Computed values

## AuSF in No. 12
r2SCAN+D3(BJ) results
mean atomic volume: 18.1 A^3/atom

## Ti₄GeBCP in No. 156, periodic 1/1 multilayer
GGA-PBEsol results
ΔHf: -0.85 eV/atom

## GaCo₂Ge in No. 225
BEEF-vdW results
DOS within ~0.4 eV of EF: 0.480 states/eV per atom
near-EF spin polarization: 14.72 %
maximum local spin moment: 0.650 Bohr magnetons

## Mn₂TaHf in No. 123
r²SCAN results
reflectivity at 589 nm: 52.91 %
n at 193 nm: 1.442

## VWB2 in Imm2
PET-OMat-S (machine-learned potential) results
ΔHf: 0.06 eV/atom

## NbPt in Pmma
TM results
DOS within ~0.4 eV of EF: 0.811 states/eV per atom

## GaNbTa in No. 107
PBEsol+DMFT results
largest local d moment surviving at long times in the paramagnet: 0.123 Bohr magnetons
largest instantaneous d-shell moment m_inst: 1.733 Bohr magnetons
mass enhancement m*/m: 1.064

## SnIr₄Zr₂Si in No. 38, periodic 1/1 multilayer
MGGAC results
DOS within ~0.4 eV of EF: 0.524 states/eV per atom

## PdNiCo₂Hf₄ in No. 25, periodic 1/1 multilayer
r²SCAN results
DOS within ~0.4 eV of EF: 0.695 states/eV per atom

## TaNbCSe2, sheet
r2SCAN+D3(BJ) results
ΔHf: -0.87 eV/atom

## Pd₂LaSbP in No. 129
HSE06 results
ΔHf: -1.14 eV/atom

## Al₂AsP in No. 187, periodic 1/1 multilayer
LDA results
DOS within ~0.4 eV of EF: 0.214 states/eV per atom
frequency of the highest optical mode at Γ in the computed cell: 389.9 1/cm

## Hg₂SeS in No. 115, periodic 1/1 multilayer
Stillinger-Weber (force field) results
modulus of rigidity (Hill average): 21.27 GPa
VRH Young's modulus: 56.99 GPa
isotropic Poisson ratio (VRH): 0.340
longitudinal wave speed cL in a polycrystal: 3.311 km s⁻¹
shear sound speed (polycrystalline): 1.631 km s⁻¹
Debye temperature from elastic constants: 182.6 K

## VS2 in P-3m1
r2SCAN+D3(BJ) results
mean atomic volume: 17.0 A^3/atom

## Mo₂ZnMnO₈ in No. 3, periodic 1/1 multilayer
SevenNet-0 (machine-learned potential) results
modulus of rigidity (Hill average): 26.30 GPa
VRH Young's modulus: 73.35 GPa
frequency of the highest optical mode at Γ in the computed cell: 802.0 1/cm
isotropic Poisson ratio (VRH): 0.395
longitudinal wave speed cL in a polycrystal: 5.395 km s⁻¹
shear sound speed (polycrystalline): 2.251 km s⁻¹

## Nb₂NaKO₆ in No. 99, periodic 1/1 multilayer
r2SCAN+rVV10 results
reflectivity at 589 nm: 17.13 %
n at 589 nm: 2.412
Im(ñ) at 589 nm: 0.000
n at 193 nm: 1.033
Im(ñ) at 193 nm: 1.299
experimental value: Na0.5K0.5NbO3 (alloy, Amm2): refractive index 2.247 (film, at 670 nm, in the basal plane, 298 K, waveguide refractometry)

## Sc4FeCo in I422
r²SCAN results
theoretical density: 4.420 g/cm³
average nearest-neighbor distance: 2.698 Å
unit-cell edge length a: 6.243 Å
lattice constant c: 5.678 Å
mean interatomic distance between iron and its 10 nearest neighbouring atoms: 2.727 Å

## Hg₂CdMgSe₄ in No. 25
GGA-PBEsol results
ΔHf: -0.54 eV/atom

## AlGaTe2 in P4/mmm, 1 + 1 superlattice
r²SCAN results
mean atomic volume: 25.1 A^3/atom

## Ga₂In₂P₂AsSb in No. 5, periodic 3/3 multilayer
HSE06 results
theoretical density: 5.101 g/cm³
average nearest-neighbor distance: 2.500 Å
unit-cell edge length a: 8.311 Å
b-axis lattice constant: 35.43 Å
lattice constant c: 5.881 Å
angle between the a and c axes of the conventional cell: 134.9 °

## Ti2SnC MAX phase in P63/mmc
LDA results
remark: doubtful: it includes the strain energy of another functional's geometry
ΔHf: -0.82 eV/atom

## AuAgCe₂Ge₂ in No. 156, periodic 1/1 multilayer
PET-OMat-S (machine-learned potential) results
ΔHf: -0.63 eV/atom

## AlTiZrHfN in No. 51, periodic 2/2 multilayer
r²SCAN results
calculated band gap: 0.00 eV

## wurtzite SiC
r²SCAN results
bulk modulus K: 228 GPa
experimental value: SiC (phase not stated): bulk modulus 227 GPa